We ran r2SCAN on trigonal SnNb<sub>3</sub>S<sub>6</sub> (space group P-31m) and found that its average volume per atom is 20 Å³/atom. When orthorhombic RaBa<sub>2</sub>AsAt<sub>3</sub> (space group Pmmm) is calculated with r2SCAN, the average volume per atom is 49 Å³/atom. We ran r2SCAN on orthorhombic KDy<sub>2</sub>NiO<sub>5</sub> (space group Pnma) and found that its average volume per atom is 13 Å³/atom. When orthorhombic potassium hydrogen disilicate (space group P2<sub>1</sub>2<sub>1</sub>2<sub>1</sub>) is calculated with r2SCAN+rVV10, the average volume per atom is 13 Å³/atom.